First-principles data

Calculations on Rb2CaBr4 (C2/m) with PET-MAD-S 1.6 (machine-learned potential) yield a polycrystalline shear modulus in the Voigt-Reuss-Hill approximation of 9.99 GPa, an E_VRH of 24.91 GPa, a Poisson's ratio (Hill) of 0.247, a longitudinal wave velocity of the polycrystalline aggregate of 2.898 km s⁻¹, a shear sound speed (polycrystalline) of 1.679 km s⁻¹ and a θD^el of 168.8 K. Calculations on a neutral Hg monovacancy (V_Hg) (site 3 of 3) in Hg3Zn5S8 (#6) (32 atoms per supercell) with r2SCAN (remark: doubtful: the moment doesn't fit the electron count, so bands are partly filled on this k-mesh) yield a cell spin magnetic moment of 1.309 μ_B and a highest spin moment of any atom of 0.235 μ_B. Calculations on substitutional Nb on the Ti site (Nb_Ti) (next to 3 Se and 3 Te) in Ti2Pd3Te8Se2 (#156) (1 of 6 replaced) with optB88-vdW (remark: doubtful: it includes the strain energy of another functional's geometry) yield a substitutional energy of 1.3 eV. Calculations on TiIn3 (#139) with HSE06 yield a N(E) within ~0.4 eV of EF of 0.392 states/eV per atom.